ZnSn (space group C2/m, monoclinic)
functional: PBEsol
average distance from the Zn site to its 12 nearest neighbors: 3.178 angstrom